zinc blende Al0.75Sc0.25N with Ca on 2.08% of the cation sites and O on 2.08% of the anion sites, stress-free, one quasi-random Al35Sc12CaN47O cell by HSE06 on r2SCAN+rVV10 geometries (remark: not checked against measurements) => valence band offset relative to the wurtzite phase (anion-aligned) 0.13 eV, conduction band edge position relative to the wurtzite conduction band edge, aligned at the anions -0.72 eV
monoclinic zirconia [P21/c, No. 14], defect pair of substitutional chlorine on the oxygen site and substitutional carbon on the oxygen site (Cl_O–C_O), charge -2, spin 1/2, on the O site with 4 Zr at a mean 2.21 Å and the O site with 3 Zr at a mean 2.09 Å, about C1 symmetry, nucleus: O with 4 Zr at 2.15 to 2.28 Å, 3.75 Å from the atom with the most spin by r2SCAN on HSE06 geometries => spin density integrated over the atom's Voronoi cell 0.024 electrons
P21/c ZrO2 with 6.25% of the cations replaced by Ba, charge-balanced by O vacancies at 3.12% site concentration, clamped to the polar phase's (111) plane at 0% biaxial strain, in its own lowest orientation, one quasi-random Zr30Ba2O62 cell by HSE06 on r2SCAN+rVV10 geometries (remark: not checked against measurements; the monoclinic phase is strongly distorted) => total energy relative to the ferroelectric orthorhombic (Pca2_1) film 52.2 meV per formula unit
amorphous multicomponent oxide with In, Ga and Zn cations in a mole ratio of 1:3:2, In atom (bonded to 6 O; 3.16 Å from the defect) at interstitial H (charge -1; as H on metal; nearest metals Ga at 1.6 Å, Zn at 1.8 Å, Ga at 3.1 Å, In at 3.2 Å and Ga at 3.3 Å) by r²SCAN (remark: such values missed their lab check, which had only other elements; a learned potential made the glass; usually not the lowest form at this charge) => nuclear quadrupole interaction constant C_Q(¹¹⁵In) -352 MHz, asymmetry ηQ of the quadrupole coupling tensor 0.40